DFT results

DFT-r2SCAN gives intermetallic NbWIr₆ (P-6m2, hexagonal) a theoretical density of 20.30 g/cm3, an average nearest-neighbor distance of 2.720 Å, a unit-cell parameter a of 5.529 Å, a cell parameter along the c axis of 4.419 Å and an average distance from the Nb site to its 12 nearest neighbors of 2.754 Å.
DFT-PBEsol predicts that stannite copper cobalt tin sulfide (remark: not the ground state; without LO-TO splitting) has an ω_max(Γ) of 338 cm⁻¹.
PET-OMAD-S (machine-learned potential) gives In2GaBSb3P (Pmm2) a ΔHf of 0.09 eV atom⁻¹.
evGW0@r²SCAN gives cadmium cyanamide (CdCN₂) (R-3m, rhombohedral) (+0.5% isotropic strain within the (0001) plane) a calculated minimum direct band gap of 4.060 eV.
DFT-r2SCAN predicts that the iron nitride Fe₃N₂ (I4/mmm, tetragonal) (uniaxial [100] strain of -0.75%) (remark: not the ground state; doubtful: the cells may be in different spin or electronic states, so their differences needn't come from the stated change) has a cell parameter along the c axis of 11.70 Å, a theoretical density of 6.655 g/cm3, an average nearest-neighbor distance of 1.930 Å, a minimum first-shell coordination distance d_min of Fe of 1.855 Å, a maximum distance from Fe to its first-shell neighbors of 2.106 Å and an average lateral strain of -0.001 %.
PET-OMat-S (machine-learned potential) predicts that Ti3NbRu4 (P4/mmm) has a ΔHf of -0.61 eV atom⁻¹.
EAM (force field) gives intermetallic Pt₂AgAu₅ (I4/mmm, tetragonal) (remark: without LO-TO splitting) an ω_max(Γ) of 168 cm⁻¹.
DFT-PBEsol predicts that Y₃Sb₂Se (P-3m1, trigonal) has an atomic volume of 26.7 Å^3/atom.
OFR2 predicts that intermetallic Ta₃Cr (P4/mmm, tetragonal) (at the lattice parameters of Ta₃W) has a near-EF spin polarization of -25.86 % and a largest on-site spin moment of 1.317 Bohr magnetons.
PET-OMat-S (machine-learned potential) predicts that C15 Laves phase TaV₂ has a minimum optical phonon frequency ω_min at the Γ point (imaginary modes negative) of 148.2 cm⁻¹.
DFT-PBEsol gives Na2Al2SSe3 (C2) a Debye temperature derived from elastic moduli of 189.0 K.
HISS predicts that the yttrium nitride Y₃N₂ (R-3m, rhombohedral) has a calculated bandgap energy of 0.00 eV.